compound; symmetry; method; remark; mixing enthalpy with respect to Fm-3m TaC and Fm-3m NbC [meV per atom]
ordered Ta0.25Nb0.75C; #221; PBEsol; doubtful: it includes the strain energy of another functional's geometry; -2.301